Computed values

1. O-O dimer formed by self-trapped holes (peroxide, defect charge +2) in a-InGaZnO4, on atoms within a few Å of an O site at the top of the valence band, originally bonded to Zn at 1.89 Å, Zn at 1.98 Å, Zn at 2.00 Å, Zn at 2.00 Å: HSE (remark: a learned potential made the glass; not checked against measurements, and a related check on crystals missed; a single hole may be bound too weakly; one site in one model) effective correlation energy U -0.89 eV